DFT results

Calculations on the lead cadmium sulfide PbCdS2 in Cm, No. 8 with PBE yield a shortest bond length from Pb to its first coordination sphere of 2.913 Å and a longest Pb bond length in the first coordination shell of 3.022 Å.

With PBE, we obtain for Sr2In2AlPb in P3m1 (+3.6% uniaxial strain along [1-100]) (remark: doubtful) a shortest bond length from Pb to its first coordination sphere of 3.078 Å.

With PBE, we obtain for Pb2SSe in P21/m, No. 11 a shortest bond length from Pb to its first coordination sphere of 2.995 Å and a longest Pb bond length in the first coordination shell of 3.118 Å.

Calculations on the sodium gold lead germanide Na2Au2PbGe in Cm, No. 8 with PBE yield a shortest bond length from Pb to its first coordination sphere of 2.877 Å and a longest Pb bond length in the first coordination shell of 2.932 Å.

Calculations on the lead zirconium titanium oxide Pb3ZrTi2O9 in Pm, No. 6 with PBEsol yield a shortest bond length from Pb to its first coordination sphere of 2.432 Å and a longest Pb bond length in the first coordination shell of 2.910 Å.